Computed values

PBEsol gives rhombohedral Zr2Ti3N5 (R-3m, rhombohedral) (remark: doubtful: it includes the strain energy of another functional's geometry) a formation energy from the elements of -1.91 eV atom⁻¹.